According to harmonic transition-state theory on RPBE//rev-vdW-DF2, the reaction cyclo[C(CH3)(CHC(CH3)(O))OSi]* → SiOC(CH3)(CHC(CH3)(O))* on Rh(100) (remark: further bonds break past the saddle) has a log10 of the forward rate constant in s⁻¹ (200 °C) of -1.0, a log10 of the forward rate constant in s⁻¹ (300 °C) of 1.5, a log10 of the forward rate constant in s⁻¹ (400 °C) of 3.2 and a log10 of the backward rate constant in s⁻¹ (300 °C) of 3.9.
At the harmonic transition-state theory on rev-vdW-DF2 level, the reaction CH3OH* → CH3* + OH* on Ir(211) precovered with 1.6 acac per nm² (1.82 nm² cell, acac: acetylacetonate) (remark: this method missed its lab check on clean surfaces' barriers; the layer has a lower arrangement that the search missed; the barrier may be too high, as the path starts above the reactants' lowest state; the search may have missed a lower arrangement of the layer) shows a log10 of the forward rate constant in s⁻¹ (200 °C) of -4.9, a log10 of the forward rate constant in s⁻¹ (300 °C) of -1.7, a log10 of the forward rate constant in s⁻¹ (400 °C) of 0.5, a log10 of the backward rate constant in s⁻¹ (300 °C, per site at unit coverages) of -10.4 and a log10 of the reaction probability per collision from the gas (300 °C, if the layer doesn't block it) of -9.6.
According to harmonic transition-state theory on optB88-vdW//rev-vdW-DF2, the reaction Ru(cymene)(tmm)* + O* → Ru(tmm)* + cyclo[C(CH(CH3)2)CH(O)CHC(CH3)CHCH]* on Ru(0001) precovered with 7.5 O per nm² (1.59 nm² cell, cymene: p-cymene, tmm: trimethylenemethane) (remark: the same calculation in rev-vdW-DF2 missed its lab check on clean surfaces' barriers; only an estimate, as no saddle converged; may be too fast, as any rise to the separated fragments isn't counted) has a log10 of the forward rate constant in s⁻¹ (200 °C, per site at unit coverages) of -13.6, a log10 of the forward rate constant in s⁻¹ (300 °C, per site at unit coverages) of -8.9 and a log10 of the forward rate constant in s⁻¹ (400 °C, per site at unit coverages) of -5.7.